HSE06 hybrid DFT predicts that carbon interstitial near the interface of nitrided SiO$_{2}$ on polar 4H-SiC surfaces (1.2 Å into the amorphous SiO2 from interface 1, the Si face, (0001), of 4H-SiC against nitrided SiO2, bonded to 1 C + 1 H at charge +2, bonded to 1 C + 1 H + 2 Si at charge -2) (remark: one site in one model; shallow levels aren't counted; the defect moves or rebonds away from this site) has a favored charge state with the Fermi energy at the 4H-SiC VBM of 2 e and an equilibrium defect charge with E$_{F}$ aligned to the bottom of the conduction band of 4H-SiC of -2 e.